Simulation summary

GW (G₀W₀@PBEsol) predicts that IrNbS (Pmn2_1, #31) (remark: doubtful) has a calculated lowest direct band-gap energy E_dir of 1.081 eV.

GGA-PBEsol predicts that Ru2Nb2CN3 (I4/mmm, #139) (at a pressure of 10 GPa) has a density of states N(E) averaged over approximately EF ± 0.2 eV of 0.606 states/eV per atom.